First-principles data

| Formula | System | Method | Remark | Result |
|---|---|---|---|---|
| amorphous HfSiO4 | reaction Hf-O + H2O → Hf-OH + H-O of one molecule with one Hf-O bond, at one 2.07 Å bond picked as typical, with the attacked Hf bonded to 6 O, and the leaving O to 3 Hf at angles of 98° and 138° to the bond | r²SCAN+rVV10 | a learned potential made the glass | computed gap of the cell at Γ (before the molecule comes) 4.79 eV; computed gap of the cell at Γ (with the molecule beside it, before it reacts) 4.86 eV |
| Hf₀.₅Zr₀.₅O₂ (polar orthorhombic Pca2₁) doped with Ga on 6.25% of the cation sublattice and charge-balanced by vacancies on 1.56% of O sites | clamped to the polar phase's (111) plane at -1% biaxial strain, in its own lowest orientation, one quasi-random Hf15Zr15Ga2O63 cell | r2SCAN meta-GGA | not checked against measurements | shortest edge of the pseudocubic cell 5.027 Å; middle edge of the pseudocubic cell 5.055 Å; longest edge of the pseudocubic cell 5.242 Å |
| bixbyite indium(III) oxide | point defect Zr_In, in its lowest form at each charge | HSE06 hybrid DFT | not checked against measurements | lowest principal value of the elastic dipole (positive if it expands the crystal) (charge +1, Fermi level at the valence band top) -1.3 eV; middle principal value of the elastic dipole (positive if it expands the crystal) (charge +1, Fermi level at the valence band top) -0.6 eV; highest principal value of the elastic dipole (positive if it expands the crystal) (charge +1, Fermi level at the valence band top) -0.1 eV |
| SiH2(NMe2)2 adsorbed on bare Ge(100), with buckled dimers (p(2×2)) | coverage 0.78 per nm², intact | ωB97M-V//r²SCAN+rVV10 | the same calculation in r2SCAN+rVV10 missed its lab check | adsorption energy (negative if bound) -1.85 eV |
| bare W(110) surface | ordered monolayer of the thiol C12H10S (R-SH → RS* + ½ H2, R = biphenyl-4-yl), 3.54 molecules per nm², 1 per cell | rev-vdW-DF2 | not checked against measurements | reaction energy per molecule (from the uncoated surface and the gas, negative if favourable) -3.18 eV; reaction energy per area (from the uncoated surface and the gas, negative if favourable) -11.3 eV/nm²; work function of the uncoated surface 5.06 eV |
| Ta(NH₂)Br₄(a) + H(a) → Ta(NH₂)Br₃(a) + HBr(a) on an ε-TaN(101̄1) slab terminated by N atoms | - | harmonic transition-state theory on RPBE//rev-vdW-DF2 | a reactant or product has no intact minimum | log10 of the backward rate constant in s⁻¹ (300 °C, per site at unit coverages) -1.9 |
| S at the (112̄1)[11̄00] symmetric tilt boundary in hexagonal close-packed Ru | substituting for Ru, 1.19 solute atoms per nm² | PBEsol + Landauer transport | the same calculation in r2SCAN missed its lab check on pure metals' clean boundaries; may not be converged | specific resistance added to the clean boundary's 0.127 fΩ m²; specific resistance 0.524 fΩ m²; mean electron reflection probability 45.0 %; Landauer conductance per area 0.8584 ×10¹⁵ S/m² |
| gas-phase dissociative electron attachment e⁻ + SiBr(OMe) → Si(OMe) + Br⁻ | - | CCSD(T)//ωB97X-D3(BJ) | not checked against measurements | thermochemical threshold energy at 0 K 0.64 eV |